Within TPSS, Se (space group No. 12) (at a pressure of 1 GPa) (remark: doubtful) is found to have a density of states N(E) averaged over approximately E_F ± 0.2 eV of 0.139 states/eV per atom.
PbMgO2 (space group No. 129) was studied in AM05, where its conduction-band effective mass equals 0.31 m0.
Within PBE, a 2D sheet of WMoO6 (-2% in-plane uniaxial strain perpendicular to the shortest lattice vector) is found to have an a-axis lattice constant of 3.742 Å, a lattice parameter b of 3.773 Å, a mean nearest-neighbour (NN) spacing of 1.791 Å, a thickness t measured between outermost atomic centres of 6.484 Å, a smallest first-neighbour distance of oxygen of 1.678 Å and a d_max from O to its first coordination shell of 1.951 Å.
Within PBEsol, CuIn3 (space group No. 194) is found to have a cell volume per atom of 21.9 A^3/atom.
ZrCu (space group No. 187) was studied in PBE, where its cell volume per atom equals 18.2 A^3/atom.
Within PBEsol, Al5GaN6 (space group P31m) (-1.5% uniaxial strain along [0001]) (remark: without LO-TO splitting) is found to have a maximum zone-center phonon frequency (no LO-TO splitting) of 730 cm⁻¹.
Within r2SCAN, Nb5CN4 (space group No. 166) (at a pressure of 3 GPa) is found to have a cell volume per atom of 10.8 A^3/atom.
Within r2SCAN, HfGeSi2O8 (space group I-4m2) is found to have a calculated minimum direct energy gap of 1.885 eV.
Within SevenNet-l3i5 (machine-learned potential), Na2ZnO2 (space group No. 14) is found to have an enthalpy of formation of -1.38 eV per atom. As measured, Na2ZnO2 (phase not stated) has a formation enthalpy of -188 kcal/mol (298 K).
rhombohedral BiFeO3 was studied in mBJ, where its calculated minimum direct energy gap equals 2.419 eV.
Within PBE+D3, K5RbS6 (space group Amm2) (-4.5% biaxial strain in the (100) plane) is found to have a calculated electronic band gap of 1.33 eV.
Ba2Ag2CSe (space group No. 187) (at a pressure of 1 GPa) was studied in RPBE (remark: doubtful), where its density of states N(E) averaged over approximately E_F ± 0.2 eV equals 0.081 states/eV per atom.